Simulation summary

We ran vdW-DF-cx on Mn2Co3NiAu2N [#42] (-2.25% biaxial strain parallel to (001)) and found that its density of states within about 0.2 eV of the Fermi level is 0.807 states/eV per atom, its spin polarisation near the Fermi level is -31.20 % and its largest spin moment on one atom is 2.966 μB. When Y5CoHg4 [#123] (under 0.5 GPa) is calculated with HSE03, the density of states within about 0.2 eV of the Fermi level is 0.560 states/eV per atom, the spin polarisation near the Fermi level is 0.30 % and the largest spin moment on one atom is 1.800 μB.